First-principles data

formula  symmetry  case  theory  remark  result
Ag5Hg4P8Cl5  C2/m, monoclinic  -  HSE06  -  calculated bandgap 1.96 eV
RbHg(NO3)Br2  P63/mmc  -  r2SCAN+rVV10  -  ρ 4.76 g/cm^3; energy above the convex hull of competing phases 47 meV per atom; atomization energy per atom 3.09 eV atom⁻¹
ordered ZnSe0.875S0.125  F-43m, cubic  -  r2SCAN+rVV10  -  magnetic moment 0.00 μB/atom
V6PdGe  Pm-3, cubic  -  r2SCAN  -  formation energy -0.24 eV atom⁻¹
Na6Sr18FeRu5O36  P-3, trigonal  -  r2SCAN  -  ρ 5.16 g/cm^3; energy above the convex hull of competing phases 0 meV per atom; atomization energy per atom 5.11 eV atom⁻¹
TlCu4S3  P4/mmm, tetragonal  -  r2SCAN  -  ρ 6.58 g/cm^3; energy above the convex hull of competing phases 6 meV per atom; atomization energy per atom 3.62 eV atom⁻¹; total DOS at the Fermi energy 0.45 per eV per atom
SnNbO4  Cm, monoclinic  (20-1) facet  r2SCAN  may be polar  surface energy σ 0.75 J m-2
Ba3ZrTi2O9  P6_3/mmc, hexagonal  (11-22) facet  r2SCAN  -  surface energy σ 1.36 J m-2
FeCo4  I4/m  (310) surface  r2SCAN  on (310), O next to Co and Fe, H to Co  H2O dissociation barrier relative to the adsorbed molecule at the r2SCAN level 0.74 eV; r2SCAN E_act for surface dissociation of H2O (gas-phase initial state) 0.20 eV; r²SCAN co-adsorption energy of adjacent H2O fragments -1.53 eV; ETS for H2O dissociation in r2SCAN 0.204 eV
Sc3Ru3BP2  P-62m, hexagonal  -  r2SCAN  -  atomic volume 14.1 Å3/atom
Ag2GaBO4  I-4, tetragonal  -  HSE06  -  calculated lowest direct bandgap 2.45 eV
double perovskite Ba2MnMoO6  -  -  HSE06  -  magnetic moment 0.00 μB/atom